DFT results

Compound & Space group & System & Theory & Remark & Result \\
\hline
(101) face of low-cristobalite SiO$_{2}$ carrying 4.9 F atoms per nm² & - & one impact of a neutral 25 eV Ar atom, incidence normal to the surface, impact site 0.1 Å from the uppermost Si atom, passing 0.72 Å from F sitting 1.3 Å above the top and 0.10 Å from Si sitting 0.1 Å below the top, target at 0 K & PBEsol molecular dynamics & not checked against measurements; one trajectory, not a mean & number of unrestored bonds in the slab between the remaining atoms, after relaxing 1; number of bonds newly made in the slab between the atoms left, after relaxation 2 \\
m-HfO$_{2}$(010) between Pt(111) electrodes & - & Pt atom (bonded to 1 C at 1.98 Å, 6 Pt at 2.70 to 3.08 Å and 1 Hf at 3.06 Å; bonded to the added C; 0.3 Å outside the electrode's outer plane) at C on O's site (1.3 Å outside the electrode's outer plane) in a stack & r²SCAN & one small model of the interface; atoms move off their sites & ground-state atoms-in-molecules (AIM) charge on Pt -0.07 e \\
amorphous oxide with a metal composition of In:Ga:Zn = 3:1:1 & - & O atom (bonded to 3 In and 1 Ga; 2.57 Å from the defect) at interstitial H (charge -1; as H on metal; nearest metals In at 1.8 Å, In at 2.3 Å, In at 2.7 Å, In at 3.0 Å and Ga at 3.2 Å) & r²SCAN & such values missed their lab check; a learned potential made the glass; usually not the lowest form at this charge & C_Q(¹⁷O) -3.34 MHz; electric-field-gradient (EFG) asymmetry η 0.16 \\
amorphous oxide with a metal composition of In:Ga:Zn = 5:1:3 & - & O atom (bonded to 1 In and 3 Zn at 1.90 to 2.64 Å), defect-free, melt-quenched sample 6 & r²SCAN & such values missed their lab check; a learned potential made the glass & C_Q(¹⁷O) 5.45 MHz; electric-field-gradient (EFG) asymmetry η 0.47 \\
wurtzite aluminium nitride & P6$_{3}$mc & point defect Fe$_{Al}$, charge 0, spin 5/2, about C3v symmetry, nucleus: Al with 4 N at 1.88 to 1.90 Å, 3.12 Å from the atom with the most spin, mean of 9 alike & r2SCAN on HSE06 geometries & the isotropic part lacks core polarization & ²⁷Al Fermi contact coupling A$_{iso}$ 3.09 MHz; ²⁷Al anisotropic hyperfine constant b (A∥ = a + 2b) 0.71 MHz \\
antipolar Pbca Hf$_{0.5}$Zr$_{0.5}$O$_{2}$ (100) slab in vacuum (4 cation layers) & - & indices in the a, b, c = 10.0, 5.2, 5.1 Å setting, Hf/Zr alternating plane by plane, adsorbate-free & PBEsol on r2SCAN+rVV10 geometries & not checked against measurements; it may have no barrier to the lower form; only metastable & surface formation energy (mean of both faces) 1.82 J m⁻²; relative energy with the bulk monoclinic (P21/c) phase set to zero 795.4 meV per cation; absolute vacuum-level difference between the two surfaces 0.00 eV \\
amorphous oxide with a metal composition of In:Ga:Zn = 2:3:1 & - & Ga atom (bonded to 5 O; 3.27 Å from the defect) at interstitial H (charge -1; as H on metal; nearest metals Ga at 1.9 Å, In at 1.9 Å, Ga at 3.0 Å, Ga at 3.2 Å and Ga at 3.3 Å) & r²SCAN & not checked against measurements; a learned potential made the glass; usually not the lowest form at this charge; without the cell's charged background, about 0.2 eV higher per unit of positive charge; with the core hole its sign may differ & initial-state contribution to the Ga 1s binding energy shift from the average over Ga atoms in the defect-free film -0.08 eV; initial-state Ga 1s core-level binding energy shift relative to the same atom in the defect-free structure 0.00 eV \\
wurtzite GaN & P63mc & Fe on Ga's site next to a vacancy of Ga, net spin 6 μB at charge -2 and 5 μB at charge -3, in a metastable form at charge -3 & DD-r2SCAN & the spin is unsure; such barriers missed their lab check, and real ones can be far lower & electron capture barrier E$_{b}$ (classical, CCD, initial charge state q = -2) 0.09 eV; Marcus-theory energy barrier to electron capture, initial charge -2 0.12 eV; activation barrier for capture of a hole at charge -3, Marcus model 1.35 eV \\
polar orthorhombic hafnium(IV) oxide & Pca2$_{1}$ & V$_{O}$-C$_{O}$ pair, charge +3, spin 1/2, on the O site with 3 Hf at a mean 2.10 Å and the O site with 4 Hf at a mean 2.18 Å, about C1 symmetry, nucleus: Hf with 6 O at 2.02 to 2.18 Å, 2.99 Å from the atom with the most spin & HSE & the electron may be partly the host's own & spin density integrated over the atom's Voronoi cell 0.031 electrons; atomic p spin population ρ$_{p}$ (PAW sphere) 0.001 electrons; d-projected spin magnetization within the atom's PAW sphere 0.014 electrons \\
the reaction AlH2(N(CH3)2)* → AlH(N(CH3)2)* + H* on Al/Cu-terminated θ-CuAl2(101) & - & - & harmonic transition-state theory on rev-vdW-DF2 & this method missed its lab check on barriers & decadic logarithm of the forward rate coefficient in s⁻¹ at 200 °C 9.7; decadic logarithm of the forward rate coefficient in s⁻¹ at 300 °C 10.3; decadic logarithm of the forward rate coefficient in s⁻¹ at 400 °C 10.8; log10 k$_{b}$ (s⁻¹ per site, unit coverages) at 300 °C 10.2; log₁₀ of the surface reaction probability per collision from the gas phase at 300 °C 0.0 \\
RhAl (rhodium aluminide) & Pm$\bar{3}$m & vacancy-mediated migration of vanadium, substituting for Rh, as a complex with a vacant Rh site & optB86b-vdW on r2SCAN geometries & the same calculation in r2SCAN missed its lab check; an upper bound & activation energy for diffusion with a frozen-in vacancy concentration 3.31 eV \\
amorphous gallium zinc oxide with an atomic Ga:Zn ratio of 1:1 & - & O atom (bonded to 2 Ga and 1 Zn; 3.81 Å from the defect) at interstitial H (charge -1; as H on metal; nearest metals Zn at 1.7 Å, Zn at 1.7 Å, Ga at 2.6 Å, Ga at 3.0 Å and Zn at 3.4 Å) & HSE06 on r2SCAN geometries & such values missed their lab check; a learned potential made the glass; the structure isn't a minimum in HSE06; usually not the lowest form at this charge & C_Q(¹⁷O) 5.77 MHz \\
ZnTe (zinc telluride) & F$\bar{4}$3m & cleavage fracture on (111) planes, interlayer spacing 2.65 Å at the cut, Zn termination on one face and Te on the other & r²SCAN & - & number of broken bonds per unit area 6.2 per nm²; longitudinal elastic constant normal to the plane 95 GPa \\
short-circuited TiN(111)/AlN(0001)/TiN(111) capacitor with a wurtzite film and Ti-terminated electrodes & - & 8 cation planes thick, rock-salt TiN strained to fit the film, abrupt single-domain model, with 1/3 N added for each outermost cation at its top interface, at the bottom electrode & TASK on r2SCAN+rVV10 geometries & the same calculation in r2SCAN+rVV10 missed its lab check; includes any change in the interface's bonding & ΔΦ$_{B}$ for electrons (P away from electrode − P toward electrode) -0.55 eV \\
am-InGaZnO$_{4}$ & - & O atom (bonded to 2 In and 2 Zn; 2.68 Å from the defect) at an O vacancy with one H 4.2 Å away (charge -1; as H on metal; the missing O was bonded to 2 In, 1 Ga and 1 Zn; the metals nearest to the vacant site are In at 1.6 Å, In at 2.0 Å, Zn at 2.2 Å, Ga at 3.3 Å and Ga at 3.4 Å) & r²SCAN & not checked against measurements; a learned potential made the glass; metals trap two of the electrons, and in HSE06 such forms are almost never as stable as charge +1; without the cell's charged background, about 0.2 eV higher per unit of positive charge; with the core hole its sign may differ & initial-state contribution to the O 1s binding energy shift from the average over O atoms in the defect-free film -0.22 eV; initial-state O 1s core-level binding energy shift relative to the same atom in the defect-free structure 0.03 eV \\
aqueous oxidation of the Si-Si bond of Si(AsH2)(SiH3)(OH)-SiH3 (a cluster model of silicon with arsenic) by H2O2 & - & 1 M etchant, +3 explicit H2O, multi-step oxidation & ωB97M-V/SMD//B3LYP-D4 & this method missed its lab check & electronic energy of INT1 (adduct) relative to the isolated reactants 14.2 kJ mol⁻¹; electronic energy change from the isolated reactants to transition state 2 (hydrogen transfer) 27.7 kJ mol⁻¹; electronic energy change on forming the second intermediate (an adduct) from the isolated reactants 16.4 kJ mol⁻¹; electronic energy of the third transition state relative to the separated reactants (Si-O forms, Si-Si breaks, O-O breaks and 3 H transfers) 39.4 kJ/mol \\